DFT results

compound	system	method	result
reaction of Ti(OH)Br<sub>3</sub> with H<sub>2</sub>O to form Ti(OH)<sub>2</sub>Br<sub>2</sub> and HBr in the gas phase	-	ωB97X-D3(BJ)	interatomic distance R(Ti-O) of the newly created bond in the first product 1.77 Å; Mayer bond order (MBO) of the newly formed Ti–O bond in the first product 1.17; Hirshfeld charge of Ti in the first product 0.52 e; length of the newly formed H–Br bond in the second product 1.42 Å; second-product Mayer bond order for the newly created H–Br bond 0.99
2nd intermediate of Ti-O scission in TiO<sub>2</sub> wet etching (etchant H<sub>3</sub>PO<sub>4</sub>, water solvent, cluster model Ti(OH)<sub>3</sub>-OTi(OH)<sub>3</sub>)	no further explicit waters, etchant at 1 mol/L, a path on which the metal first binds the new group; at this point: with the bond whole and a new group other than water on the metal	B3LYP-D4/C-PCM	interatomic distance r(Ti-O) for the bond to the departing group 1.827 Å